DFT results

According to hybrid DFT (HSE06), a regular Si-Si bond near the interface of SiO2 on Si(001) under 1.5% biaxial compression (1.6 Å into the Si from interface 1, at a site bonded to 1 O + 3 Si, Fermi level at the VBM of Si) (remark: one site in one model; not checked against measurements) has a formation energy relative to the as-built neutral site at charge 0 of 0.00 eV.